crystal & symmetry & system & functional & remark & result \\
\hline
5-layer stack of H-MoTe2 in AbA CaC AbA BcB CaC stacking & - & stacking written from the bottom layer up, anion sites capitalized & rev-vdW-DF2 & not checked against measurements & avg. ESP at layer 2 atoms minus avg. ESP at layer 1 atoms (bottom-up numbering) 62.9 mV; avg. ESP at layer 3 atoms minus avg. ESP at layer 2 atoms (bottom-up numbering) -55.6 mV; avg. ESP at layer 4 atoms minus avg. ESP at layer 3 atoms (bottom-up numbering) -58.7 mV; avg. ESP at layer 5 atoms minus avg. ESP at layer 4 atoms (bottom-up numbering) -65.9 mV \\
bis(ethylcyclopentadienyl)ruthenium(II) on the clean Ru(0001) surface & - & coverage 0.99 per nm², reacted: its Ru on 3 Ru, 4 of its C on 1 Ru, 1 of its H on 1 Ru, rearranged, and in the adsorbate 4 Ru-C and 1 C-H bonds opened and 1 Ru-H bond formed & vdW-DF2 & the same calculation in r2SCAN+rVV10 missed its lab check; other products may be lower & ΔE_ads, reactive, from the gas phase (exothermic < 0) -1.98 eV \\
α-cristobalite SiO2(101) with 4.9 NH2 per nm² & - & C atom (in C6H18N3Sn; bonded to 3 H and N; one of 6 alike) of the adsorbed product of the step N-H* + Sn(NMe2)4 → N-Sn(NMe2)3* + HNMe2, coverage 0.61 per nm² & HSE06 ΔSCF on r²SCAN+rVV10 geometries & not checked against measurements; one of several forms of this termination; the surface is metastable, as it has a lower form; the product may have lower forms & XPS chemical shift of C 1s relative to carbon bonded to 3 H and N in gaseous tetrakis(dimethylamino)tin -0.80 eV \\
initially bare bixbyite Y2O3(111), after replacing 9.3 O per nm² by S & - & reaction O(surface) + 1/2 S2(g) → S(surface) + 1/2 O2(g), 1.94 nm² cell & RPBE//r²SCAN+rVV10 & not checked against measurements; a rebuilt layer, which a real surface needn't reach & avg. reaction energy, zero to current coverage 1.86 eV \\
amorphous In-Ga-Zn oxide (In:Ga:Zn = 2:1:3) & - & O atom (bonded to 1 In and 2 Zn; 3.77 Å from the defect) at an O vacancy holding two H (charge +2; as one H on metal and a hydroxyl; the missing O was bonded to 4 In; nearest metals In at 2.2 Å, In at 2.2 Å, In at 2.5 Å, Zn at 3.0 Å and In at 3.1 Å) & r2SCAN & not checked against measurements; a learned potential made the glass; includes a lasting rearrangement of the glass; without the cell's charged background, about 0.2 eV higher per unit of positive charge; with the core hole its sign may differ & initial-state ΔBE(O 1s) vs. the O mean in the defect-free film -0.16 eV; initial-state O 1s core-level binding energy shift relative to the same atom in the defect-free structure -0.03 eV \\
SiF3-CH2SiH3 Si-C bond oxidation by the anion HO2⁻ in aqueous solution, cluster model of SiC or SiCO & - & 3 more waters included explicitly, 1 mol dm⁻³ etchant, oxidation proceeds stepwise & ωB97M-V/SMD//B3LYP-D4 & this method missed its lab check; probably too high, as this functional overestimates saddles with a long O-O bond & Gibbs free energy barrier at 25 °C (largest rise from the reactants or any preceding minimum, including off-path minima) 131.5 kJ/mol; lg(k/s⁻¹) per bond from Eyring theory at 25 °C and c(etchant) = 1 mol/L -10.2; log k_2 (Eyring, per bond, k_2 in M⁻¹ s⁻¹, 25 °C, infinite dilution) -1.5 \\
Mn-doped Σ3 (111)[1-10] coherent twin grain boundary of fcc Ir & - & sitting substitutionally on Ir positions, solute excess counted as 5.21 solute atoms per nm² & PBEsol & - & magnetic moment of the Mn impurity 2.40 μ_B \\
the aqueous cleavage of the Si-O bond of Si(OH)2F-OH by HF2⁻ with NH4⁺ & - & 3 further explicit waters, etchant at 1 mol/L, its parts already together, associative path & ωB97M-V/SMD//B3LYP-D4 & this method missed its lab check & electronic energy of the pre-reaction complex with respect to the separated reactants -58.3 kJ/mol; electronic energy of the first transition state (Si–F bond formation with hydrogen transfer) with respect to the isolated reactants -35.2 kJ/mol; ΔE_el (separated reactants → INT1 adduct) -63.4 kJ/mol; ΔE(TS2, H transfer) relative to separated reactants -48.6 kJ/mol; electronic energy of the adduct intermediate IM2 with respect to the separated reactants -55.8 kJ/mol; electronic energy of the third saddle point (Si-O breaking) relative to the separated-reactant limit -44.1 kJ/mol \\
hexagonal lanthana & - & La-site Y (Y_La), charge -1, spin 1/2, about Cs symmetry, nucleus: La with 7 O at 2.37 to 2.86 Å, with the most spin & r²SCAN on HSE06 geometries & the defect's images may have set the spin's place & ∫(ρ↑ − ρ↓) dV over the atom's Voronoi cell 0.087 electrons \\
4H-silicon carbide & - & complex formed by Si-site Al and Si-site vanadium, 4H polytype, charge -1, spin 1/2, on the hexagonal site of Si and the quasi-cubic site of Si, about Cs symmetry, nucleus: C with 3 Si at 1.86 to 1.88 Å and 1 V at 1.98 Å, 1.98 Å from the atom with the most spin & r²SCAN on HSE06 geometries & - & ∫(ρ↑ − ρ↓) dV over the atom's Voronoi cell -0.008 electrons \\
AlN(0001) slab with three F adatoms per four first-layer Al atoms & - & O atom (bonded to C) of intact adsorbed CO, 1.00 nm⁻² coverage & HSE06 ΔSCF on r²SCAN+rVV10 geometries & not checked against measurements; the slab has an unscreened polarization field; a bond of the surface opens; less sure, as electrons probably drifted into a level that the hole pulls down & O 1s binding energy shift relative to O bonded to C in gas-phase CO -0.70 eV \\
wurtzite ZnO & P63mc & Ag on Zn's site next to interstitial H, in its lowest form at each charge & HSE06 & not checked against measurements & lowest eigenvalue of the elastic dipole tensor in charge state 0 (positive for lattice expansion) 11.5 eV; intermediate eigenvalue of the elastic dipole tensor in charge state 0 (positive for lattice expansion) 11.5 eV; P_1 in the 0 charge state (elastic dipole principal values ordered P_1 ≥ P_2 ≥ P_3, positive for dilatation of the crystal) 11.9 eV \\
the reaction Si2Cl6* → SiCl2SiCl3* + Cl* on Si-terminated Mo3Si(110) precovered with 8.9 Si per nm² & - & 1.35 nm² cell & RPBE//rev-vdW-DF2 & the saddle is mainly another motion than the bond's breaking; it binds differently on the clean surface; the clean surface's value is doubtful & difference in gas-referenced transition-state energy between the covered and clean surfaces (covered − clean) 0.17 eV \\
reaction Ni(CO)4* → Ni(CO)3* + CO* on Ni-terminated δ-Ni2Si(100) (axes b < a < c) precovered with 22.9 Ni per nm² & - & slab cell with a surface area of 1.05 nm² & harmonic transition-state theory on r²SCAN+rVV10//rev-vdW-DF2 & the same calculation in rev-vdW-DF2 missed its lab check on clean surfaces' barriers; may include the slab's own magnetism; it may split as it lands; may be too fast, as any rise to the separated fragments isn't counted & log10 k_fwd (s⁻¹) at 200 °C 12.6; log10 k_fwd (s⁻¹) at 300 °C 12.6; log10 k_fwd (s⁻¹) at 400 °C 12.6 \\
amorphous indium gallium zinc oxide with an atomic ratio of In:Ga:Zn = 2:1:2 & - & O atom (bonded to 2 In, 1 Ga and 1 Zn; 3.31 Å from the defect) at interstitial H (charge -1; as a hydroxyl; nearest metals Zn at 2.4 Å, Zn at 2.5 Å, In at 2.7 Å, In at 2.9 Å and In at 3.0 Å) & r2SCAN & not checked against measurements; a learned potential made the glass; it may ionize in a larger cell; metals trap two of the electrons, and in HSE06 such forms are almost never as stable as charge +1; includes a lasting rearrangement of the glass; without the cell's charged background, about 0.2 eV higher per unit of positive charge; with the core hole its sign may differ & initial-state ΔBE(O 1s) vs. the O mean in the defect-free film -0.03 eV; initial-state O 1s core-level binding energy shift relative to the same atom in the defect-free structure -0.05 eV \\
one vanadium atom on an unsupported, defect-free monolayer of 1T-TiS2 & - & TS for passing through the sheet & r²SCAN+rVV10 & the spin state depends on the k-mesh & Hirshfeld spin population of V, N↑ − N↓ 0.68 μ_B; total magnetic moment 0.13 μ_B \\
polar orthorhombic (Pca21) ZrO2 with La on 6.25% of the cation sites, Sc on 6.25% of the cation sites and compensating vacancies on 3.12% of the O sites & - & stress-free, one quasi-random Zr28La2Sc2O62 cell, single domain, axis 1 the long one and 3 along the polarization as counted from fluorite & PBEsol & not checked against measurements; a more distorted form of the stress-free polar phase is lower & second-order elastic constant C44 70 GPa; second-order elastic constant C55 63 GPa; second-order elastic constant C66 91 GPa \\
O vacancy near the interface of amorphous Al2O3 on monolayer MoS2 & - & 6.2 Å into the amorphous Al2O3 from interface 1, total charge 0, reaction: the O vacancy + H2 → 2 H on its cations & r²SCAN+rVV10 & one path at one site in one model; may include a change elsewhere in the stack; the H2 is bound to the site; not checked against measurements & initial-state energy on the reaction path, measured from the bare neutral site and isolated H2 0.69 eV; final-state energy relative to the isolated neutral site and gas-phase H2 -2.12 eV \\
sphalerite-type ZnS(110), clean surface & - & etch step SOCl2(g) → Cl (on 1 Zn) + SOCl (on 1 S) (SOCl2 breaking its S-Cl bond), 1.22 nm² slab cell & r²SCAN+rVV10 & not checked against measurements; the saddle may be that of another motion & forward activation barrier starting from the adsorbed reactant 0.31 eV; E_TS − E_separated reactants -0.43 eV; energy barrier for the back reaction 0.09 eV; overall barrier height, max(E_j − E_i) for state j after state i 0.31 eV \\
Ag self-diffusion in bulk fcc Ag & - & - & r2SCAN & this method missed its lab check & Ag vacancy formation energy 0.84 eV; E_f(Ag_i) 2.99 eV \\
N replacing O near the interface of an amorphous Al2O3 layer on amorphous In3GaZn2O8 & - & a-Al2O3 side, 5.3 Å from interface 1, site with 4 Al nearest neighbors & r2SCAN & one site in one model; shallow levels aren't counted & energetically favored charge state with the Fermi level at the top of the valence band of amorphous In3GaZn2O8 1 e; thermodynamically stable charge state for E_F at the a-In3GaZn2O8 CBM 0.00 e \\
the gas-phase oxidative addition IrCp(CO) + Cl2 → IrCpCl2(CO) & - & - & PW6B95-D3(BJ)//ωB97X-D3(BJ) & the same calculation in ωB97M-V missed its lab check on transition metals' reaction enthalpies; strong spin-orbit coupling is left out & ΔH of reaction at 298 K -394.4 kJ/mol \\
amorphous indium gallium zinc oxide with an atomic ratio of In:Ga:Zn = 3:1:1 & - & O atom (bonded to 3 In and 1 Ga; 3.48 Å from the defect) at an O vacancy (charge 0; the missing O was bonded to 4 In; nearest metals In at 1.8 Å, In at 2.1 Å, In at 2.4 Å, In at 2.6 Å and In at 3.8 Å) & r2SCAN & such values missed their lab check; a learned potential made the glass; the sign means little, as η is near 1 & ¹⁷O quadrupolar coupling constant C_Q 1.85 MHz; EFG asymmetry parameter η 0.99 \\
β-phase Ga2O3 (010) facet with a hydroxyl layer of 5.8 terminally bound and 5.8 bridge-bonded OH per nm² & - & surface O atom (bonded to 2 Ga, and to Ga of the adsorbate; 1.8 Å below the adsorbate-free surface's top heavy atom) beside the adsorbed product of the step O-GaEt2* + N2O → O-GaEt(OEt)* + N2 (earlier: GaEt3 binds at O-H and loses Et as C2H6), 0.73 nm⁻² coverage & r²SCAN+rVV10 & the product may have lower forms & distance from O to its nearest bonded Ga neighbour 1.86 Å; d_max(O–Ga) 1.92 Å; bond length between surface O and adsorbate Ga 1.85 Å \\
non-polar orthorhombic (Pbcn) HfO2 with In on 6.25% of the cation sites and compensating vacancies on 1.56% of the O sites & - & clamped to the polar phase's (001) plane at 0% biaxial strain, in its own lowest orientation, one quasi-random Hf30In2O63 cell & HSE06 on r²SCAN+rVV10 geometries & not checked against measurements & ΔE vs. polar Pca21 film 21.2 meV per formula unit \\
reaction Rh(C2H4)2(acac)* → Rh(C2H4)2* + acac* on Rh(111) precovered with 10.2 H per nm² & - & 1.57 nm² cell, acac: acetylacetonate & r²SCAN+rVV10//rev-vdW-DF2 & the same calculation in rev-vdW-DF2 missed its lab check on clean surfaces' barriers; the slab's lower magnetic state isn't used & energy barrier for the surface reaction from the adsorbed initial state 0.59 eV; difference in gas-referenced transition-state energy between the covered and clean surfaces (covered − clean) 0.40 eV \\
Si(111), with one H on each top Si atom, after 5.2 exchanges per nm² of H for F & - & one impact of a neutral 25 eV Ar atom, incident along the normal, on a line that passes 1.28 Å from F 1.6 Å above the top and 1.25 Å from Si 0.1 Å below the top, slab at 0 K & r2SCAN & not checked against measurements; an atom ended towards the impact's periodic image; one trajectory, not a mean & post-impact energy change, relaxed slab holding the Ar plus departed species at rest, referenced to the pristine slab plus free projectile 8.90 eV \\
β-silicon nitride & - & Hf–Si defect pair (Hf_Si–Si_N), charge -2, spin 1/2, on the N site with 3 Si at a mean 1.74 Å, about C1 symmetry, nucleus: N with 3 Si at 1.70 to 1.81 Å, 4.16 Å from the atom with the most spin & PBEsol on HSE06 geometries & - & isotropic hyperfine parameter A_iso of ¹⁴N 16.7 MHz; ¹⁴N anisotropic hyperfine constant b (A∥ = a + 2b) 1.84 MHz; C_Q(¹⁴N) -2.07 MHz; ∫(ρ↑ − ρ↓) dV over the atom's Voronoi cell 0.048 electrons \\
Co incorporated on an interfacial Sc lattice site in a commensurate Al3Sc(111)/Ru(0001) heterostructure & - & occupying the Sc lattice site 1.8 Å from the boundary plane, 0.87 nm² of interface per impurity atom, 3:13 surface cell coincidence, in-plane misorientation 16.1°, Ru slab strained by 2.7% and 2.7% & r2SCAN & not checked against measurements; an idealized interface, with no sites tried inside the Ru & energy change on moving the solute from a substitutional site in bulk Al3Sc to the segregation site -1.47 eV \\
magnesia & Fm-3m & O self-interstitial (O_i), charge 0, D3d symmetry, local vibrational mode: the only one, mainly a stretch of O-O & r2SCAN & its lab check passed, but had no case like this & vibrational frequency in the harmonic approximation 1107 cm⁻¹; harmonic vibrational frequency with ¹⁸O substituted for ¹⁶O at the defect O atom 1076 cm⁻¹; harmonic vibrational frequency with one ¹⁶O atom 1.42 Å from the defect's O replaced by ¹⁸O 1076 cm⁻¹ \\
gaseous VCl3(NCO) & - & name: trichloro(isocyanato)vanadium & ωB97M-V//ωB97X-D3(BJ) & not checked against measurements; unsure, as CCSD(T) disagrees & vertical ionization potential 9.59 eV; adiabatic ionization energy (AIE) 9.26 eV \\
the gas-phase protolysis GeH3I + HI → GeH2I2 + H2 & - & - & CCSD(T)//ωB97X-D3(BJ) & the same calculation in ωB97M-V missed its lab check on activation energies; its basis overbinds saddles with such heavy atoms, so the barrier is probably too low & enthalpy barrier at 298 K with respect to the free reactants on the singlet potential energy surface 156.6 kJ/mol \\